First-principles data

Calculations on CaIn2P2(0001) (P63/mmc) on top of Pb3O4(110) (Pbam) with r2SCAN+rVV10 yield a W_sep of 1.07 J/m², a shortest nearest-neighbour distance across the interface of 2.07 Å and an interface dipole of 0.349 eV.
With HSE06 with r2SCAN's spin-orbit shift, we obtain for the 2D heterostructure ZrSe2/WSeS a theoretical bandgap of WSeS of 1.90 eV and a theoretical bandgap of ZrSe2 of 1.08 eV.
With r2SCAN+rVV10 with HSE06 band edges, we obtain for HfO2(110) (Pca21) deposited on Ba3MgNb2O9(11-20) (P-3m1) a hole barrier from HfO2 into Ba3MgNb2O9 of -0.592 eV and an electron barrier from Ba3MgNb2O9 into HfO2 of 1.19 eV.
With r2SCAN meta-GGA, we obtain for the (111) surface of Fe13Ge3 (space group Pm-3m) a surface formation energy of 2.1 J/m².
With r2SCAN+rVV10, we obtain for Pt(100) (Fm-3m) on top of HoMg(100) (Pm-3m) a W_sep of 5.20 J/m², a shortest nearest-neighbour distance across the interface of 2.51 Å and a contact potential difference Φ(Pt) − Φ(HoMg) of 2.79 eV.
Calculations on W(110) (Im-3m) on top of GdTaO4(001) (P2/c), coincidence cell 4 with r2SCAN+rVV10 yield a shortest nearest-neighbour distance across the interface of 1.98 Å and an interface dipole of 0.532 eV.
Calculations on GeTe(111) (Fm-3m) on top of La2O2Se(0001) (P-3m1) with r2SCAN+rVV10 yield a W_sep of 0.534 J/m², a shortest nearest-neighbour distance across the interface of 3.02 Å and an interface dipole of 0.373 eV.
Calculations on Fm-3m Co2FeAl(111) on Pnma YCuS2(001) with r2SCAN+rVV10 with HSE06 band edges (remark: this method failed a lab check: a barrier's change between two metals on one substrate) yield a barrier height ΦBn of 1.21 eV and a barrier height ΦBp of 1.45 eV.
With r2SCAN+rVV10, we obtain for I4/mcm CuAl2(110) on P63/mmc LaSeF(10-10), fit 2 (remark: this method failed a lab check: work of separation) a W_sep of 0.665 J/m².
With HSE06 with r2SCAN's spin-orbit shift, we obtain for the 2D heterostructure BiClTe/PtS2 a theoretical bandgap of PtS2 of 2.62 eV and a theoretical bandgap of BiClTe of 1.54 eV.
With r2SCAN+rVV10, we obtain for I41/amd Mo2N(101) on F-43m YPtSb(110) (remark: this method failed a lab check: work of separation) a W_sep of 2.87 J/m².
With r2SCAN+rVV10, we obtain for WN(0001) (P-6m2) on top of SeO2(100) (P42/mbc) (remark: this method failed a lab check: work of separation) a W_sep of 4.51 J/m².
Calculations on AlGaN2(100) (Pmc21) [wurtzite (11-20)] on top of Ta3N5(110) (Cmcm) with r2SCAN+rVV10 yield a W_sep of 1.98 J/m², a shortest nearest-neighbour distance across the interface of 1.86 Å and an interface dipole of 0.267 eV.
With r2SCAN+rVV10 with HSE06 band edges, we obtain for R-3c Cr2O3(10-11) on R-3c Fe2O3(10-11), fit 3 a hole barrier from Cr2O3 into Fe2O3 of -0.0784 eV and an electron barrier from Fe2O3 into Cr2O3 of 1.02 eV.
With r2SCAN+rVV10 with HSE06 band edges, we obtain for CoAl2O4(100) (Fd-3m) deposited on BaTiO3(100) (P4mm) a hole barrier from CoAl2O4 into BaTiO3 of -0.545 eV and an electron barrier from BaTiO3 into CoAl2O4 of 1.26 eV.
With HSE06+SOC, we obtain for AlN/InAlN (In content 6.25%), coherently strained to (10−10)-oriented AlN (remark: this method failed a lab check: barrier for holes) a hole barrier from AlN into In0.0625Al0.9375N of -0.147 eV.
With r2SCAN+rVV10, we obtain for Pm-3m ScPd3(100) on F-43m TmNiSb(100) (remark: this method failed a lab check: work of separation) a W_sep of 2.90 J/m².
Calculations on Ag3PS4(010) (Pmn21) deposited on CuAlS2(101) (I-42d) with r2SCAN+rVV10 with HSE06 band edges yield a hole barrier from Ag3PS4 into CuAlS2 of 0.00315 eV and an electron barrier from CuAlS2 into Ag3PS4 of -0.836 eV.
Calculations on the Y0.8Si0.2O1.6/GaN insulator-semiconductor interface with dielectric-dependent PBE0 (remark: a learned potential made the glass) yield a theoretical forbidden gap width of the dielectric of 6.27 eV.
With HSE06+SOC, we obtain for AlSb/GaSb, coherently strained to (110)-oriented In0.875Ga0.125As an electron barrier from AlSb into GaSb of -0.0840 eV, a hole barrier from AlSb into GaSb of -0.419 eV, a theoretical bandgap of AlSb of 1.18 eV and a theoretical bandgap of GaSb of 0.672 eV. As measured, the interface of GaSb with AlSb has a conduction band offset of 0.5 eV (AlSb's edge is the higher, superlattice) and a valence band offset of 0.4 eV (GaSb's edge is the higher, 300 K).
With r2SCAN+rVV10 with HSE06 band edges, we obtain for a NbN(100) (Fm-3m) contact on MgGeAs2(101) (I-42d) (remark: this method failed a lab check: a barrier's change between two metals on one substrate) a barrier height ΦBn of 0.803 eV and a barrier height ΦBp of 0.710 eV.
With r2SCAN+rVV10, we obtain for I4/mmm Pt2Si(101) on I-43d Bi4Ge3O12(110) a shortest nearest-neighbour distance across the interface of 1.64 Å and an interface dipole of -0.242 eV.
Calculations on TiAl3(112) (I4/mmm) on top of SrO(100) (Fm-3m) with r2SCAN+rVV10 yield a shortest nearest-neighbour distance across the interface of 1.96 Å and an interface dipole of 3.49 eV.
With r2SCAN+rVV10, we obtain for YZn(111) (Pm-3m) on top of La(111) (Fm-3m) a W_sep of 2.21 J/m², a shortest nearest-neighbour distance across the interface of 2.96 Å and a contact potential difference Φ(YZn) − Φ(La) of 0.523 eV.